## Ca2CoPd2Sb4 (I4/mmm, no. 139)
DFT-PBE results
maximum local spin moment: 0.760 Bohr magnetons

## GeMoO5 (Pmn21, no. 31)
DFT-r2SCAN results
remark: doubtful: it includes the strain energy of another functional's geometry
enthalpy of formation: -1.75 eV per atom